Al₂Cs₂Sb₂O₇ (P3̄m1) by r2SCAN+rVV10 => total magnetic moment per atom 0.0 μB per atom
TcRuI₄Cl₂ (C2/m) by HSE06+D3 => mass density 5.53 g/cm^3